Computed values

Calculations on BiNbO4 (bismuth niobate) (space group No. 15) with PBEsol yield a speed of sound (shear waves, polycrystal) of 2.677 km/s and a Debye temperature derived from elastic moduli of 380.1 K.
With PBEsol+D3(BJ), we obtain for a (100) film of La3B2N4 (about 7 Å thick, with Ce for the outermost La) a DOS near EF (about ±0.2 eV) of 0.690 states/eV per atom, an electron spin polarization in an energy window around EF of 52.12 % and a largest single-site spin moment (m_max) of 0.319 μB.
With SevenNet-0 (machine-learned potential), we obtain for TiRu3RhAl3(110) surface (space group No. 99) (t_film = 8.5 Å) an E_surf of 2.00 J m⁻².
With r2SCAN+rVV10, we obtain for In3Ga5Se6S2 (space group No. 156) a computed widest band gap in the vicinity of the Fermi level of 0.884 eV and a computed HOMO-LUMO gap of 0.884 eV.
Calculations on Ge_Si in HfRu2Si2 (space group No. 139) (substituted fraction x = 1/10) with HSE12s yield a DOS near EF (about ±0.4 eV) of 0.262 states/eV per atom.
With r2SCAN, we obtain for neutral V_Al (site 2 of 2) in CaAg6Al6 (space group No. 12) (26-atom supercell) a DOS near EF (about ±0.4 eV) of 0.293 states/eV per atom.
Calculations on Sr3PdAl3Ge2 (space group No. 189) with MACE-MPA-0 (machine-learned potential) yield a B0 of 49 GPa.
With HSE06+D3(BJ), we obtain for neutral V_Ga (site 3 of 8) in Ga8TeSe5S2 (space group No. 1) (32-atom supercell) a computed HOMO-LUMO gap of 0.000 eV.
Calculations on Pt3CuAl2(110) surface (space group No. 123) (t_film = 6.0 Å) with r2SCAN+SOC yield a work function φ of 4.92 eV.
With r2SCAN+rVV10, we obtain for Sn_Ta (next to 12 Co and 4 Ta) in TiTa3Co8 (space group No. 115) (substituted fraction x = 1/6) a DOS near EF (about ±0.4 eV) of 1.032 states/eV per atom, an electron spin polarization in an energy window around EF of -6.82 %, a total spin moment per cell of 21.19 μB and a largest single-site spin moment (m_max) of 1.520 μB.
Calculations on the (110) surface of Rb3TaSe2Po2 (space group Fmm2) (8.5 Å film) with PBEsol yield a computed band gap of 1.69 eV.
With r2SCAN, we obtain for Co substituting for Ni in NbNiB (space group P-62m) (1 in 9) an energy of substitution of 0.01 eV.